Computed values

Formula & Theory & Eckart tunnelling correction κ for the highest-energy TS at 100 °C & Eckart tunnelling correction κ for the highest-energy TS at 200 °C & Eckart tunnelling correction κ for the highest-energy TS at 300 °C & Eckart tunnelling correction κ for the highest-energy TS at 400 °C \\
\hline
vapor-phase oxidative addition (OA) step IrH(PF$_3$)$_3$ + SiH$_2$Cl$_2$ → IrH(SiH$_2$Cl)Cl(PF$_3$)$_3$ & ωB97M-V//ωB97X-D3(BJ) & 1 & 1 & 1 & 1 \\